CoPtSi (F-43m) by r²SCAN => magnetic moment per atom 0.00 μB per atom